First-principles data

formula & case & functional & remark & result \\
\hline
Au at the [001] Σ13 (320) symmetric tilt grain boundary in fcc Cu & area per solute atom of 0.69 nm² & r²SCAN & not checked against measurements & free surface segregation energy E_seg (bulk Cu substitutional reference, most stable site on either fracture surface, exothermic negative) -0.69 eV \\
Bi at the coincidence interface of Cu(111) with Ta-terminated rock-salt TaN(111) & one solute atom per 0.72 nm², matched at 13:9 surface cells, rotated by 13.9°, TaN strained by -2.3% and -2.3% & r²SCAN & not checked against measurements; an idealized interface, with no sites tried inside the TaN; the partner has distorted; the conductor would break within itself first & solute segregation energy to the free TaN fracture surface relative to a substitutional site in bulk Cu (negative if bound) -4.07 eV \\
Ar at the Cu/β-Si₃N₄ coincidence phase boundary, (111) plane of Cu against (0001) plane of β-Si₃N₄ & solute coverage 1 atom per 0.50 nm², 9:1 coincidence cell, 0° rotation, Si₃N₄ strained -0.3% and -0.3% & r²SCAN & not checked against measurements; an idealized interface, with no sites tried inside the Si3N4; the conductor would break within itself first; the fracture surfaces are metastable & surface segregation energy, substitutional solute in bulk Cu to the Cu fracture surface, negative if bound -6.07 eV \\
Rh at the Cu(111)/TiN(111) coincidence interface with N-terminated TiN & solute coverage 1 atom per 0.66 nm², 4:3 coincidence cell, 30° rotation, TiN strained -2.4% and -2.4% & r²SCAN & not checked against measurements; an idealized interface, with no sites tried inside the TiN & solute segregation energy to the free TiN fracture surface relative to a substitutional site in bulk Cu (negative if bound) 0.78 eV \\